At the r2SCANh level, Ba3WO6 in Fm-3m shows a computed band gap of 4.0 eV.
According to r²SCAN, Ba1 Ga2 O4 in P2₁/m, monoclinic has a lattice thermal conductivity along a at 300 K by the Boltzmann equation in r2SCAN of 7.96 W/(m K), a lattice thermal conductivity along b at 300 K by the Boltzmann equation in r2SCAN of 5.94 W/(m K), a lattice thermal conductivity along c at 300 K by the Boltzmann equation in r2SCAN of 3.65 W/(m K), a free path beyond which half of the heat is carried at 300 K by the Boltzmann equation in r2SCAN of 25.8 nm, a mean lattice thermal conductivity with one isotope of each element at 300 K by the Boltzmann equation in r2SCAN of 5.84 W/(m K) and a share of the heat-carrying phonons' scattering that is by four-phonon collisions at 300 K by the Boltzmann equation in r2SCAN of 6.0 %.
At the r²SCAN level, O3 Sn1 Zr1 in R3m, rhombohedral shows a computed band gap of 3.2 eV.
According to r²SCAN, TiCo4Ga3 in R-3m has a formation energy of -0.3 eV per atom.
At the ensemble Monte Carlo (on r2SCAN's valleys corrected by HSE06) level, Ga2 S2 Te1 in I4₁md, tetragonal shows a fall of the electrons' velocity between the field of its maximum and twice that field of 7 %, a maximum drift velocity of electrons of 0.489 10⁷ cm/s, a field at which electrons reach 90% of their maximum velocity of 99 kV/cm, an electron mobility along the field by Monte Carlo of 74 cm²/(V s), a mean energy of electrons at 100 kV/cm of 0.069 eV and a mean velocity of electrons over their first 50 nm at 100 kV/cm of 0.43 10⁷ cm/s.
According to r2SCAN, for the best-conducting or the mean polarisation, Co1 Ga4 Sr1 in Pmma, orthorhombic (remark: above a zero of ε1 at 0.88 eV that is too damped to count) has an energy of the lowest plasmon for the best-conducting or the mean polarisation of 13.65 eV.
At the r2SCAN+rVV10 level, P2 Sr1 Zn2 in P-3m1, trigonal shows a density of 4.60 g/cm³, an energy above competing phases of -99 meV/atom and a cohesive energy of 3.32 eV/atom.
According to r2SCANh, of the electrons alone, at long wavelengths, Ca2 O4 Zr1 in P4₁22, tetragonal has a birefringence of 0.009 and a refractive index of 1.836.
According to r2SCANh, O6 Sc3 Y1 in P2₁/m, monoclinic has a formation energy of -3.9 eV per atom.
At the Meep, on r2SCAN level, Dy5 Sb2 in Cmcm, orthorhombic shows a wire-grid extinction ratio at 365 nm of 24.9 dB and a wire-grid transmittance at 365 nm of 66 %.
At the G0W0 with spin-orbit coupling level, Cd3 S1 Te2 in P3m1, trigonal shows a computed band gap of 0.9 eV.
At the r²SCAN level, Ag1 Pb3 Zr5 in P6₃/mcm, hexagonal shows a density of 9.75 g/cm³, an energy above competing phases of -10 meV/atom, a cohesive energy of 4.76 eV/atom and a states at Fermi level of 0.80 per eV per atom.